Simulation summary

(10-10)-oriented Sc3Rh2PdGa3 surface in P-62m, slab thickness = 18.6 Å by DFT (r2SCAN) => electron work function 3.87 eV
(010)-oriented cementite-type Cr3C surface, slab thickness = 16.5 Å by DFT (r2SCAN) => electron work function 4.21 eV
ScCu4P2, (11-20) film, about 8 Å thick (on the ordered crystal's own axes) by DFT-LDA => electron work function 4.34 eV
Ag4Cu, (001) film, about 9 Å thick ({111} on the underlying cubic axes), with Li for the outermost Ag by DFT (r2SCAN) => electron work function 3.54 eV
(110)-oriented Ni3Bi2Te2 surface in C2/m, slab thickness = 11.3 Å by vdW-DF3-opt1 => electron work function 4.57 eV
(110)-oriented V3Mo2Rh surface in P4/mmm, slab thickness = 6.4 Å by DFT-LDA => electron work function 4.58 eV
La3ZnN, (11-20)-oriented film, ~11 Å thick, indexed on the ordered crystal's axes by DFT (r2SCAN) => electron work function 2.17 eV
Ni5AsTe2 in I4/mmm, ultrathin sheet, 2 layers thick by rev-vdW-DF2 => electron work function 4.33 eV
MoPd2Ge3 in Pmc21, (110) surface, 10.0 Å film by DFT (r2SCAN) => electron work function 4.71 eV
RhPdAs, (100)-oriented film, about 8 Å thick, orientation given in the ordered crystal's axes, with cobalt in place of the outermost rhodium by DFT (r2SCAN) (remark: doubtful) => electron work function 4.79 eV
(001)-oriented Ge3Te4 surface in C2/m, slab thickness = 12.4 Å by DFT (PBEsol) => electron work function 4.79 eV
(100)-oriented Mo3CoNi2Si3 surface in Imm2, slab thickness = 5.5 Å by r²SCAN+rVV10 => electron work function 4.78 eV